First-principles data

Crystal & Symmetry & System & Functional & Remark & Result \\
\hline
PdAsSe & P213, no. 198 & crystal structure from r2SCAN & LAK + Boltzmann transport with a constant mean free path & not checked against measurements & transverse orbital magnetoresistance Δρ/ρ at Bλ = 100 T nm (averaged over three axes) 1.7 %; transverse orbital magnetoresistance Δρ/ρ at Bλ = 1000 T nm (averaged over three axes) 47 %; relative resistivity change from orbital motion in a longitudinal magnetic field, averaged over three axes at Bℓ = 100 T nm 0.62 %; relative resistivity change from orbital motion in a longitudinal magnetic field, averaged over three axes at Bℓ = 1000 T nm 15 % \\
F_O defect in a-In-Ga-O (In/Ga = 1/5) & - & on a threefold O site with Ga neighbors at 1.84, 1.84 and 1.92 Å in the pristine host, Fermi energy at the conduction band edge, with respect to ½F2 and ½O2 & hybrid DFT (HSE06) & a learned potential made the glass; not checked against measurements; one site in one model & defect formation energy, q = +1 0.74 eV; defect formation energy, q = -1 1.13 eV \\
amorphous In-Ga mixed oxide with a molar In-to-Ga ratio of 1:2 & - & O atom (bonded to 2 In and 2 Ga at 1.90 to 2.27 Å), defect-free, melt-quenched sample 2 & LAK on r²SCAN geometries & such values missed their lab check; a learned potential made the glass & ¹⁷O quadrupole coupling constant (C_Q) -2.44 MHz \\
OH-terminated monoclinic HfO2(-111) (2.3 terminal and 2.3 bridging OH nm⁻²) & - & reaction O-H* + Hf(NMe2)4 → O-Hf(NMe2)3* + HNMe2 (Hf(NMe2)4 = tetrakis(dimethylamido)hafnium), 1.31 nm² surface unit cell & r²SCAN+rVV10 & - & dTS(H–N) of the bond formed in the reaction 1.37 Å; dTS(Hf–O) of the bond formed in the reaction 2.15 Å; dTS(O–H) of the bond cleaved in the reaction 1.17 Å; dTS(Hf–N) of the bond cleaved in the reaction 2.24 Å; lower bound on the magnitude of the imaginary vibrational frequency at the transition state 691 cm-1; ZPE(TS) − ZPE(separated reactants) 0.15 eV \\
Si(OEt)4 adsorbed on bare NiSi(010), in the setting Pnma, whose b is the shortest axis & - & adsorbed as the whole molecule, 0.44 per square nanometre & r²SCAN+rVV10 & the thin slab distorts; the surface is metastable, as it has a lower form & E_def,surf 0.10 eV; energy cost of distorting the adsorbate from its free geometry to its adsorbed geometry 0.45 eV; interaction energy between the distorted adsorbate and distorted surface -2.14 eV; nonlocal vdW term of the adsorption energy -0.86 eV \\
(2×1) Si(100) with Cl on every dimer atom, one each & - & etch step Cl2(g) → Cl (held as an anion, near the surface but with no covalent bond to it) + Cl (on the site's own Si and its neighbour Si), with the surface's Si-Si (the named bond) parted (the first reaction of Cl2 near the Si-Si dimer bond of (*Ge)(*Si)(*SiCl)SiCl; Ge in place of one of the site's Si neighbours), surface unit cell of 1.18 nm² & r²SCAN+rVV10 & - & ZPVE correction to the activation barrier from the adsorbed state -0.01 eV; zero-point correction to the apparent activation barrier, measured from the separated reactants 0.00 eV; zero-point energy change upon adsorption prior to reaction 0.01 eV; difference in zero-point vibrational energy between the product and the separated reactants 0.03 eV \\
BF3 adsorbed on the hydroxylated (110) surface of rutile SnO2 carrying 4.7 terminal and 4.7 bridging OH per nm² & - & adsorbed as the whole molecule, 0.78 per square nanometre & r²SCAN+rVV10 & a bond of the surface opens & Bader charge on the adsorbate (net, positive for electron loss) -0.07 e; E_vac(after adsorption) − E_vac(before adsorption) 0.46 eV \\
dissociative electron attachment to gas-phase MoO(NH2)2 forming NH2⁻ and MoO(NH2) & - & - & ωB97M-V//ωB97X-D3(BJ) & not checked against measurements; a ground state's spin is unsure & 0 K thermochemical limit for the reaction 3.03 eV \\
Rh_3 cluster on the clean α-Al2O3(0001) surface & - & without surface reaction & DFT (PBEsol) & the same calculation in r2SCAN+rVV10 missed its lab check; the flat form isn't level & energy of the heaped or upright form less the flat-lying form 0.04 eV \\
NF3/r-TiO2(110) (clean) & - & adsorbed as the whole molecule, 0.87 per square nanometre & r²SCAN+rVV10 & - & Bader charge on the adsorbate (net, positive for electron loss) 0.01 e; E_vac(after adsorption) − E_vac(before adsorption) -0.22 eV \\
low-cristobalite SiO2(101) carrying 4.9 single silanol (≡Si–OH) sites per nm² & - & etch step (*O)3SiBr + H2O(g) → (*O)2SiBr(OH) + *OH (H2O breaking the Si-O back bond), 1.63 nm² supercell & HSE06-D3(BJ)//r²SCAN+rVV10 & not checked against measurements & binding energy of the reactant to the surface (negative if bound) -0.60 eV; ΔE (separated reactants → product) 1.03 eV; reaction energy from separated reactants to product at the most favorable site found -0.07 eV \\
gas-phase dissociative ionization e⁻ + HfI(NMe2) → Hf(NMe2)⁺ + I + 2 e⁻ & - & - & B2GP-PLYP-D3(BJ)//ωB97X-D3(BJ) & not checked against measurements & 0 K thermochemical limit for the reaction 9.65 eV \\
amorphous mixed oxide of indium, gallium and zinc in the atomic proportions 2:1:1 & - & In atom (bonded to 5 O; 2.41 Å from the defect) at interstitial H (charge -1; as a hydroxyl; nearest metals In at 2.4 Å, In at 2.6 Å, Zn at 2.6 Å, In at 2.6 Å and In at 3.3 Å) & HSE06 on r²SCAN geometries & such values missed their lab check, which had only other elements; a learned potential made the glass; it may ionize in a larger cell; metals trap two of the electrons, and in HSE06 such forms are almost never as stable as charge +1 & quadrupole coupling constant C_Q of ¹¹⁵In 398 MHz \\
gas-phase dissociation BMe2(OAc)⁺ → BMe(OAc) + CH3⁺ & - & - & ωB97M-V//ωB97X-D3(BJ) & not checked against measurements & ΔE_diss(0 K) 3.84 eV \\
bare tungsten(110) & - & bis(cyclopentadienyl)dimethylhafnium adsorbed on a full inhibitor layer of (dimethylamino)trimethylsilane (bound by SiMe3(NMe2) → SiC5H14N* + ½ H2; 2.0 per nm²), 1.48 nm² surface unit cell & rev-vdW-DF2//r²SCAN+rVV10 & not checked against measurements & energy of molecular adsorption, with negative values meaning bound -0.57 eV \\
isolated system of one neutral carbon atom and one neutral calcium atom & - & lowest-energy electronic solution found & scalar-relativistic r²SCAN & - & energy gap between the two lowest electronic configurations found at 0.125 Å 0.21 eV; energy gap between the two lowest electronic configurations found at 0.2 Å 0.23 eV; energy gap between the two lowest electronic configurations found at 0.25 Å 0.23 eV; energy gap between the two lowest electronic configurations found at 0.3 Å 0.27 eV; energy gap between the two lowest electronic configurations found at 0.35 Å 0.58 eV; energy gap between the two lowest electronic configurations found at 1.5 Å 0.52 eV \\